Simulation summary

The band of the bend of OH bonded to Si (the lower in wavenumber of 2 such; one mode per cell) at the reacting site after the step O-H* + SiH3(NiPr2) → O-SiH3* + HNiPr2 on α-cristobalite SiO2(101) surface with 4.9 single silanol groups per nm² (supercell cross-section 1.6 nm²) was studied in r2SCAN+rVV10 (remark: not checked against measurements; the product may have lower forms; less sure, as it couples to atoms that were held), where its infrared intensity (per cell, field normal to the surface) equals 25 km/mol.
The band of the As-H stretch of AsH2 bonded to Si (one mode per cell) at the reacting site after the step AsH3(g) → AsH2* + H* (at two bonded surface atoms (bare Si and bare Si)) on (110)-oriented silicon with hydrogen surface termination outside the reaction site (supercell cross-section 1.3 nm²) was studied in rev-vdW-DF2 (remark: not checked against measurements; the product may have lower forms), where its infrared intensity (per cell, field normal to the surface) equals 0.1 km/mol.